crystal, space group, functional, "volume dependence of the magnetic moment, ∂ln m/∂ln V", B [GPa]
Hf2Mn3Al, P63/mmc, DFT (r2SCAN), 1.42, 95.5